crystal  space group  theory  min. optical phonon freq. at Γ (imag. as negative) [cm^-1]  mean electronic dielectric constant ε_∞  zero-frequency electronic refractive index (directional average)
CsNaS  P42/mmc  GGA-PBEsol  -105.7  3.835  1.958